Q: What does DFT (PBEsol) give for Al<sub>2</sub>NiRu [P4/mmm, no. 123] (remark: doubtful: the cell and its end members may not have kept one structure)?
A: The energy relative to the composition-weighted average of RuAl and NiAl in their Pm-3m forms is -72.01 meV atom⁻¹.